FePd2 (space group P-3m1) by rVV10 -> density of states within about 0.2 eV of the Fermi level 0.835 states/eV per atom, mean Fermi velocity 4.091 10⁵ m/s, spin polarisation near the Fermi level -65.46 %, largest spin moment on one atom 3.017 μB
NbMo2CrN4 (space group P2/m) by DFT-PBE -> density of states within about 0.2 eV of the Fermi level 0.534 states/eV per atom, spin polarisation near the Fermi level 1.83 %, largest spin moment on one atom 0.732 μB